First-principles data

CHCHCH* on Al/Ir-terminated IrAl(110) by rev-vdW-DF2 (remark: this method missed its lab check) -> formation energy relative to CH₄(g) and H₂(g) 3.00 eV
Cl_i in a-InGaZnO₄ (quench rate 3 K/ps), at a site where it rests at charge -1 as a chloride ion, with Cl bonded to Ga at 2.47 Å, In at 2.55 Å, Zn at 2.75 Å, Fermi level at the conduction band minimum, against ½Cl2 by HISS (remark: a learned potential made the glass; not checked against measurements; one site in one model; includes a lasting rearrangement of the glass) -> formation energy in charge state -1 -1.31 eV
an O vacancy near the interface of amorphous HfO2 on amorphous InGaZn4O7, 1.0 Å into the amorphous HfO2 from interface 1, at a site bonded to 2 Hf + 1 Zn, Fermi level at the VBM of amorphous InGaZn4O7, against O2 molecules by HSE06 (remark: one site in one model; not checked against measurements) -> defect formation energy in charge state 0 5.27 eV
oxygen interstitial defect in a-Ga-Zn-O, Ga/Zn = 2/1, at a site where it rests at charge 0 as a peroxide ion, with O bonded to Ga at 1.89 Å, Zn at 2.10 Å, and O bonded to Ga at 1.95 Å, Zn at 2.16 Å, Zn at 2.22 Å, Fermi level at the conduction band minimum, against ½O2 by HISS (remark: a learned potential made the glass; not checked against measurements, and a related check on crystals missed; a single hole may be bound too weakly; one site in one model) -> formation energy in charge state -1 -0.67 eV
an interstitial N2 molecule in amorphous In-Zn oxide (In:Zn = 1:1), mean over sites beside voids, Fermi level at the conduction band minimum, against N2 gas by HSE06 (relaxed in HSE06) (remark: a learned potential made the glass; not checked against measurements; without dispersion) -> formation energy in charge state 0 1.76 eV
Al(CH3)I adsorbed on Al/Sc-terminated Al3Sc(111) by rev-vdW-DF2 (remark: this method missed its lab check) -> formation energy referenced to solid Al and gas-phase CH₄, HI and H₂ -1.74 eV
MoO(OH)I₂ adsorbed on the Mo (110) facet by r2SCAN+rVV10//rev-vdW-DF2 (remark: the same calculation in rev-vdW-DF2 missed its lab check) -> formation energy referenced to solid Mo and gas-phase HI, H₂O and H₂ -7.03 eV
amorphous indium gallium zinc oxide (In:Ga:Zn = 2:2:1 in atomic ratio) with interstitial fluorine, at a site where it rests at charge -1 as a fluoride ion, with F bonded to In at 2.16 Å, In at 2.19 Å, In at 2.62 Å, Fermi level at the conduction band minimum, against ½F2 by HSE06 (remark: a learned potential made the glass; not checked against measurements; one site in one model) -> formation energy in charge state -1 -3.59 eV
Hf(NH₂)Cl* on Hf/N-terminated HfN(100) by rev-vdW-DF2 (remark: this method missed its lab check; the program warned about an electronic state) -> formation energy referenced to solid Hf and gas-phase HCl, NH₃ and H₂ -3.39 eV
atomic N adsorbed on Ru(0001) precovered with 5.9 NH per nm², 1.02 nm² cell by rev-vdW-DF2 (remark: this method missed its lab check on clean surfaces) -> formation energy relative to NH₃(g) and H₂(g) 0.06 eV, change in adsorption energy relative to the clean surface (positive = weaker binding) 0.43 eV
CHNH₂(ads) on Al₃Ta(110) with Al termination by r2SCAN+rVV10//rev-vdW-DF2 (remark: the same calculation in rev-vdW-DF2 missed its lab check) -> formation energy taking CH₄(g), NH₃(g) and H₂(g) as reference states 1.46 eV
SiClCH3 adsorbed on Ru/Si-terminated CsCl-type RuSi(110) by RPBE//rev-vdW-DF2 (remark: the same calculation in rev-vdW-DF2 missed its lab check) -> energy of formation from CH₄(g), SiH₄(g), HCl(g) and H₂(g) -0.82 eV
IrCp adsorbed on Ir(111) by optB88-vdW//rev-vdW-DF2 (remark: the same calculation in rev-vdW-DF2 missed its lab check) -> formation energy relative to Ir(s), CH₄(g) and H₂(g) 4.88 eV
Al(N(CH3)2)(EtCp) adsorbed on Al/Co-terminated CoAl(110) by r2SCAN+rVV10//rev-vdW-DF2 (remark: the same calculation in rev-vdW-DF2 missed its lab check; the slab's lower magnetic state isn't used) -> formation energy referenced to solid Al and gas-phase CH₄, NH₃ and H₂ 6.49 eV
oxygen interstitial defect in a-Ga-Zn-O, Ga/Zn = 5/1, at a site where it rests at charge 0 as a peroxide ion, with O bonded to Ga at 2.06 Å, Ga at 2.07 Å, and O bonded to Ga at 1.93 Å, Ga at 2.06 Å, Fermi level at the conduction band minimum, against ½O2 by HISS (remark: a learned potential made the glass; not checked against measurements, and a related check on crystals missed; one site in one model) -> formation energy in charge state 0 0.72 eV, formation energy in charge state -2 -3.46 eV
amorphous indium gallium zinc oxide (In:Ga:Zn = 3:1:1 in atomic ratio) with interstitial fluorine, at a site where it rests at charge -1 as a fluoride ion, with F bonded to In at 2.16 Å, In at 2.25 Å, In at 2.49 Å, Fermi level at the conduction band minimum, against ½F2 by HSE06 (remark: a learned potential made the glass; not checked against measurements; one site in one model) -> formation energy in charge state -1 -3.05 eV
interstitial H near the interface between nitrided SiO₂ and the polar faces of 4H-SiC, 1.2 Å into the amorphous SiO2 from interface 2, the C face, (000-1), of 4H-SiC against nitrided SiO2, bonded to 1 N at charge +1, bonded to 1 C at charge -1, Fermi level at the VBM of 4H-SiC, against H2 molecules by HISS (remark: one site in one model; probably a metastable form; not checked against measurements) -> defect formation energy in charge state -1 1.89 eV
CH₃C(O)CHC(CH)O(ads) on CoSi₂(111) with Si termination by r2SCAN+rVV10//rev-vdW-DF2 (remark: the same calculation in rev-vdW-DF2 missed its lab check) -> formation energy taking CH₄(g), H₂O(g) and H₂(g) as reference states 5.14 eV
Mo(OH) bound to the (001) face of β-Mo₂N terminated by both molybdenum and nitrogen by RPBE//rev-vdW-DF2 (remark: the same calculation in rev-vdW-DF2 missed its lab check) -> formation energy relative to Mo(s), H₂O(g) and H₂(g) 0.61 eV
F_O in amorphous In-Ga-Zn-O (In:Ga:Zn = 4:1:1), at an O site originally bonded to In at 2.12 Å, In at 2.15 Å, In at 2.17 Å, In at 2.20 Å, Fermi level at the conduction band minimum, against ½F2 and ½O2 by HSE06 (remark: a learned potential made the glass; not checked against measurements; one site in one model; includes a lasting rearrangement of the glass) -> formation energy in charge state -1 1.14 eV
SiH2I adsorbed on Ni/Si-terminated NiSi(111) by r2SCAN+rVV10//rev-vdW-DF2 (remark: the same calculation in rev-vdW-DF2 missed its lab check) -> formation energy taking SiH₄(g), HI(g) and H₂(g) as reference states -1.95 eV
Al(CH₃)₂ adsorbed on the Cu (111) facet by RPBE//rev-vdW-DF2 (remark: the same calculation in rev-vdW-DF2 missed its lab check) -> formation energy relative to Al(s), CH₄(g) and H₂(g) 1.10 eV
fluorine interstitial defect in a-In-Ga-O, In/Ga = 1/1, at a site where it rests at charge -1 as a fluoride ion, with F bonded to Ga at 1.99 Å, In at 2.11 Å, Fermi level at the conduction band minimum, against ½F2 by HSE06 (relaxed in HSE06) (remark: a learned potential made the glass; not checked against measurements; one site in one model) -> formation energy in charge state -1 -3.00 eV
TiF₂ adsorbed on the Si-terminated C54 TiSi₂(111) surface by r2SCAN+rVV10//rev-vdW-DF2 (remark: the same calculation in rev-vdW-DF2 missed its lab check) -> formation energy relative to Ti(s), HF(g) and H₂(g) -3.76 eV